Calculated properties

Rb2NbSeCl5 [I4mm, tetragonal] | DFT (LDA) (remark: doubtful) | mean electron mass 1.84 electron masses
CoPt3 [Pm-3m] | hybrid DFT (HSE06) | theoretical band gap 0.00 eV
Pb3Cl2Br4 [P-3m1, trigonal] | rev-vdW-DF2 (remark: doubtful: it relaxed to a cell whose proportions differ from the given one's by over 8%) | mean electron mass 0.51 electron masses
InAg2Sb [P4/mmm] | DFT-PBEsol | lowest optical phonon at the zone centre (negative if imaginary) -39.50 cm⁻¹
Ge3Si [P21/m, monoclinic], +1% (001) biaxial strain | GFN1-xTB (tight binding) | energy relative to the unstrained cell 2.046 meV/atom | mean in-plane stress, positive in tension 1.371 GPa
MnCoNi2 [Pmmm, orthorhombic], -0.75% (001) biaxial strain | DFT-PBEsol | volume 10.5 Å³ per atom
CaNiO2 [P4/mmm], at 12 GPa | r²SCAN-L | mean Fermi velocity 2.216 10⁵ m/s | largest spin moment on one atom 0.145 μB
Cd2MgWO6 [P21/c, monoclinic] | SevenNet-l3i5 (machine-learned potential) | bulk modulus 134 GPa